{"compound": "Pd5AlI2", "space_group": "I4/mmm", "system": "geometry optimized at the r²SCAN level", "method": "r²SCAN with spin–orbit coupling", "remark": "without dispersion, so weakly bound layers or chains may lie too far apart", "a-axis ρ₀λ figure of merit in the constant-mean-free-path approximation [×10⁻¹⁶ Ω m²]": 31.0, "ρ₀λ product along c (constant mean free path approximation) [×10⁻¹⁶ Ω m²]": 228, "ρ×λ figure of merit (constant mean free path, from the isotropic average of the conductivity tensor) [×10⁻¹⁶ Ω m²]": 43.5}
{"compound": "LaRhZn", "space_group": "Pnma", "system": "r2SCAN-optimized geometry with lattice parameters b < a < c", "method": "LAK", "a-axis ρ₀λ figure of merit in the constant-mean-free-path approximation [×10⁻¹⁶ Ω m²]": 27.4, "b-axis ρ₀λ figure of merit in the constant-mean-free-path approximation [×10⁻¹⁶ Ω m²]": 16.1, "ρ₀λ product along c (constant mean free path approximation) [×10⁻¹⁶ Ω m²]": 37.3, "ρ×λ figure of merit (constant mean free path, from the isotropic average of the conductivity tensor) [×10⁻¹⁶ Ω m²]": 23.9}
{"compound": "Ag3Sb", "space_group": "Pmmn", "system": "structure optimized with r2SCAN, axes chosen so that b > c > a", "method": "LAK", "a-axis ρ₀λ figure of merit in the constant-mean-free-path approximation [×10⁻¹⁶ Ω m²]": 34.1, "b-axis ρ₀λ figure of merit in the constant-mean-free-path approximation [×10⁻¹⁶ Ω m²]": 48.6, "ρ₀λ product along c (constant mean free path approximation) [×10⁻¹⁶ Ω m²]": 54.8, "ρ×λ figure of merit (constant mean free path, from the isotropic average of the conductivity tensor) [×10⁻¹⁶ Ω m²]": 44.0}
{"compound": "I", "space_group": "Immm", "system": "structure optimized with r2SCAN, axes chosen so that c > b > a", "method": "DFT (r2SCAN)", "remark": "without dispersion, so weakly bound layers or chains may lie too far apart; the lattice has imaginary phonons at 295 K in one or more functionals", "a-axis ρ₀λ figure of merit in the constant-mean-free-path approximation [×10⁻¹⁶ Ω m²]": 7.65, "b-axis ρ₀λ figure of merit in the constant-mean-free-path approximation [×10⁻¹⁶ Ω m²]": 20.2, "ρ₀λ product along c (constant mean free path approximation) [×10⁻¹⁶ Ω m²]": 2760, "ρ×λ figure of merit (constant mean free path, from the isotropic average of the conductivity tensor) [×10⁻¹⁶ Ω m²]": 16.6}
{"compound": "Au2Be", "space_group": "I4/mmm", "system": "geometry optimized at the r²SCAN level", "method": "LAK", "a-axis ρ₀λ figure of merit in the constant-mean-free-path approximation [×10⁻¹⁶ Ω m²]": 8.70, "ρ₀λ product along c (constant mean free path approximation) [×10⁻¹⁶ Ω m²]": 8.82, "ρ×λ figure of merit (constant mean free path, from the isotropic average of the conductivity tensor) [×10⁻¹⁶ Ω m²]": 8.74}
{"compound": "Ir3Sn7", "space_group": "Im-3m", "system": "geometry optimized at the r²SCAN level", "method": "DFT (r2SCAN)", "ρ₀λ figure of merit in the constant-mean-free-path approximation [×10⁻¹⁶ Ω m²]": 147}
{"compound": "fluorite-type AuGa2", "system": "geometry optimized at the r²SCAN level", "method": "DFT (r2SCAN)", "ρ₀λ figure of merit in the constant-mean-free-path approximation [×10⁻¹⁶ Ω m²]": 10.5}
{"compound": "PtAg3", "space_group": "Pm-3m", "method": "r²SCAN with spin–orbit coupling", "remark": "not checked against measurements", "ρ₀λ figure of merit in the constant-mean-free-path approximation [×10⁻¹⁶ Ω m²]": 11.2}